Computed values

Cu2InGaS4 (I-42m), Hg_{Cu}, 1/8 substitution; DFT-PBEsol (remark: doubtful: two programs disagree under PBEsol); energy of substitution: 1.54 eV
Sr4Fe4O11 (Cmmm), N_{O} (site 1 of 3), 1/22 substitution; DFT-HSE06 (remark: not the ground state); energy of substitution: 4.41 eV
Sc7AlN8 (P2/m), C substituting for N (site 3 of 4), 1 in 16; DFT-r2SCAN; energy of substitution: 4.20 eV
A15 V3Sn (Pm-3n), Cr substituting for Sn, 1 in 8; WC (remark: doubtful: it includes the strain energy of another functional's geometry); energy of substitution: 0.36 eV
LaTi3O7 (P21/m), Cl substituting for O (site 5 of 7), 1 in 28; MACE-MPA-0 (machine-learned potential); energy of substitution: 4.13 eV
MgZnO2 (Cmmm), Cl_{O} (site 3 of 4), 1/12 substitution; AM05 (remark: doubtful: it includes the strain energy of another functional's geometry); energy of substitution: 4.97 eV
KTlO2 (R-3m), In substituting for Tl, 1 in 13; DFT-r2SCAN; energy of substitution: -2.49 eV
Cu2CdSiS3Se (Cm), As_{S} (site 1 of 2), 1/12 substitution; r2SCAN+D3(BJ)-ATM+SOC; energy of substitution: 1.90 eV